{"compound": "Ca3MgAs2N6", "space_group": "P1", "method": "PET-OMat-S (machine-learned potential)", "GH [GPa]": 45.99, "E_Hill [GPa]": 120.3, "maximum zone-centre phonon frequency ω_max of the modelled cell [cm⁻¹]": 803.6, "E_mix (ref. Mg2AsN3 and Ca2AsN3, both Cmc21) [meV atom⁻¹]": 18.49, "ν (Hill average)": 0.308, "polycrystalline P-wave velocity [km s⁻¹]": 6.823}
{"compound": "ordered TaGe0.25Si1.75", "space_group": "Pmm2", "method": "SevenNet-l3i5 (machine-learned potential)", "GH [GPa]": 84.86, "E_Hill [GPa]": 227.1, "ν (Hill average)": 0.338, "polycrystalline P-wave velocity [km s⁻¹]": 6.089, "polycrystalline shear wave velocity [km s⁻¹]": 3.014, "Debye temperature from elastic wave velocities [K]": 411.1}
{"compound": "ordered Sr0.5Ca0.5Ir2Ge2", "space_group": "Cmmm", "method": "PET-OMAD-S (machine-learned potential)", "GH [GPa]": 66.16, "E_Hill [GPa]": 167.0, "maximum zone-centre phonon frequency ω_max of the modelled cell [cm⁻¹]": 266.4, "E_mix (ref. SrIr2Ge2 and CaIr2Ge2, both I4/mmm) [meV atom⁻¹]": 2.913, "ν (Hill average)": 0.262, "polycrystalline P-wave velocity [km s⁻¹]": 4.341}
{"compound": "Be2Zn3CdSe4Te2", "space_group": "P1", "method": "DFT (PBEsol)", "GH [GPa]": 28.86, "E_Hill [GPa]": 74.64, "ν (Hill average)": 0.293, "polycrystalline P-wave velocity [km s⁻¹]": 4.269, "polycrystalline shear wave velocity [km s⁻¹]": 2.309}